Calculated properties

Compound	Space group	System	Method	Remark	Magnetization M [μB/atom]
NbGdO4	I41/a, No. 88	-	r²SCAN	-	1.17
Ni2Fe	P-62m, No. 189	(10-10) surface, 17.6 Å film	r²SCAN	-	1.40
Cr2O3	Immm	-	PBEsol+SOC	not the ground state	1.20
Pt2CoRh6	C2/m, No. 12	(1 0 0) surface, 5.4 Å film	GGA-PBEsol	-	0.43
Co2CuSrF8	Cmmm, No. 65	(0 1 0) surface, 10.8 Å film	r²SCAN+rVV10	-	0.58
Al5NiCo2Ir2	-	film with its surfaces parallel to the (110) planes, about 8 Å thick ({101} on the underlying tetragonal axes), with Pt for the outermost Al	r²SCAN	-	0.25
CuB2C8N8	C2/m, No. 12	-	r²SCAN+D3(BJ)-ATM	-	0.05
MoNa2Cl2F4	C2/m, No. 12	-	r²SCAN	-	0.22
PuTe2	P4/nmm, No. 129	(1 0 0) surface, 10.9 Å film	r²SCAN	-	1.60
Ni5Pd2CoFe	Cm, No. 8	-	rMS-RPBEl	-	1.00
ULiN2	I41/amd, No. 141	(0 0 1) surface, 13.8 Å film	r²SCAN	-	0.25
Fe3MnHf2	R-3m, No. 166	-	HSE	-	1.23
NiCoPt2Fe6Mn6	I4mm, No. 107	-	GGA-PBEsol	doubtful	0.71
Mg2NiO3	P-3m1	(11-20) surface, 8.9 Å film	PBEsol+U	-	0.33
NiCoFe3Mn	P4mm, No. 99	(1 1 0) surface, 3.5 Å film	r²SCAN	-	2.62
VOF	Pnma	(100) surface, 10.5 Å film	r²SCAN	-	0.67
CuSr2P2O8	C2/m, No. 12	(0 0 1) surface, 12.6 Å film	r²SCAN+D3(BJ)-ATM	not the ground state	0.08
FeN2	Pnnm, No. 58	(0 1 0) surface, 9.1 Å film	GGA-PBEsol	-	0.26
GaFe4Hf5	P4/mmm, No. 123	(1 1 0) surface, 8.8 Å film	r²SCAN	-	0.33
NiPt2Co	Pmm2, No. 25	(1 1 0) surface, 4.3 Å film	HSEsol	doubtful: the cells may be in different spin or electronic states, so their differences needn't come from the stated change	1.06
NpH2	Fm-3m	(111) surface, 11.8 Å film	PBEsol+SOC	not the ground state; doubtful: differences from other cells or methods may come from unequal k-meshes, smearings or other settings	1.18
CoZnTe2O6	P21/c, No. 14	-	PBE0	-	0.30
Ti4CoIr3	Cmmm	-	r²SCAN	-	0.27
Fe6SiSnGe	P-6, No. 174	-	GGA-PBEsol	-	1.37